Be1 In2 N4 Si1 in I-42m, #121 by HSE06 => calculated minimum direct energy gap 2.611 eV